orthorhombic LiZnInO<sub>3</sub> in Imm2, #44
functional: r2SCAN meta-GGA
formation energy: -1.80 eV per atom

tetragonal ZnWS<sub>4</sub> in I-4, #82
functional: HSE06 hybrid DFT
computed band gap: 1.44 eV

trigonal Rb<sub>2</sub>CaHf<sub>11</sub>N<sub>16</sub> in P-3m1, #164, gap: HSE06, wavelength: 589, thickness: 500
functional: r2SCAN with independent particles and HSE06's gap, where absorption reaches 1 per μm
remark: 0.62 eV above the gap
photon energy at which absorption reaches 1 per μm: 3.24 eV

Ba2Cu2O3 in C2/m, N on O's site
functional: r2SCAN, against HSE06's band edges
defect's deepest level, from the nearer band edge: 1.32 eV
defect's donor level, below the conduction-band bottom: 2.34 eV
defect's acceptor level, above the valence-band top: 2.20 eV

rhombohedral Pb<sub>3</sub>Mg<sub>4</sub>TiO<sub>12</sub> in R3, #146, (11-20) facet
functional: band alignment in G0W0 (on r2SCAN's bands)
ionisation energy by G0W0: 8.48 eV
electron affinity by G0W0 at the most stable face: 5.53 eV

CsRh2BiSb in I4mm, (001) surface
functional: DFT (PBE)
surface energy: 0.21 J/m²

tetragonal RhPb<sub>2</sub> in I4/mcm, #140, (100) facet
functional: r2SCAN+rVV10
work function: 3.95 eV

layer of InP on −1%-strained SiGe, starting with the cation plane
functional: VASP (PBE)
remark: positive if it keeps its carrier in the second material
valence band offset: 0.568 eV
conduction band offset: -0.275 eV

Na2MgZnH6 in R-3
functional: r2SCAN meta-GGA
formation energy: -0.17 eV per atom

TmRh3B2 in P6/mmm
functional: r2SCAN meta-GGA
formation energy: -0.79 eV per atom

trigonal Na<sub>2</sub>PbCl<sub>6</sub> in P-31m, #162
functional: r2SCAN+rVV10
formation energy: -1.43 eV per atom

cubic RhBe in Pm-3m, #221, (310) facet
functional: DFT (PBE)
work function: 4.49 eV

tetragonal LiHg<sub>2</sub>InTe<sub>4</sub> in I-42m, #121
functional: HSE06 hybrid DFT
computed band gap: 1.21 eV

hexagonal BaY<sub>2</sub>Au<sub>3</sub>Si<sub>3</sub> in P-6m2, #187
functional: DFT (PBE)
density: 7.97 g/cm³
energy above competing phases: 5 meV/atom
cohesive energy: 4.45 eV/atom
states at Fermi level: 0.29 per eV per atom

AcAuH2 in Fm-3m
functional: r2SCAN+rVV10
net magnetic moment: 0.00 μB per atom

monoclinic Ag<sub>2</sub>Au<sub>3</sub>S<sub>5</sub> in C2/m, #12
functional: r2SCAN meta-GGA
volume: 21.7 Å³ per atom

tetragonal ZrCuSi<sub>2</sub> in P4/nmm, #129, (111) facet
functional: r2SCAN meta-GGA
remark: on (111), with the saddle 0.08 eV below the gas
barrier to splitting gaseous NH3 in r2SCAN: 0.00 eV

cubic Pd<sub>3</sub>ThSe<sub>4</sub> in Pm-3n, #223, (310) facet
functional: r2SCAN+rVV10
surface energy: 0.89 J/m²

P-doped ZnTe (10^17.65 cm⁻³) grown at 450 °C with an anion share of 0.31
functional: VASP (PBEsol)
log10 of the holes per cm³: 17.56
acceptor level: 0.0447 eV
supersaturation: -0.479 eV

CuAlO<sub>2</sub> grown in a hydrogen ambient (10^−0.5 bar, 1100 °C, anion share 0.6, Cu share 0) with Mg at a doping level of 10^20.7 cm⁻³ and given a post-growth anneal at 550 °C
functional: VASP (PBEsol)
remark: hydrogen from H2 or its compound with the anion, whichever gives it the lower chemical potential; in holes, at the solubility limit
log10 of the doping limit per cm³: 20.67

monoclinic BiICl<sub>2</sub> in C2/m, #12
functional: r2SCAN meta-GGA
density-of-states mass of the electrons: 0.80 mₑ
electron mass in the lightest direction: 0.51 mₑ
electron mass in the heaviest direction: 2.17 mₑ
electrons' distance to the next band at their edge: 0.45 eV
density-of-states mass of the holes: 1.51 mₑ
hole mass in the lightest direction: 1.03 mₑ

monoclinic Ba<sub>2</sub>ZnBr<sub>2</sub>Cl<sub>4</sub> in P2<sub>1</sub>, #4
functional: r2SCAN+rVV10
net magnetic moment: 0.00 μB per atom

HfRh in Pm-3m, (110) surface
functional: r2SCAN+rVV10
work function: 4.11 eV

Mg2Rh2PdSn4 in I-4m2
functional: r2SCAN meta-GGA
volume: 20.7 Å³ per atom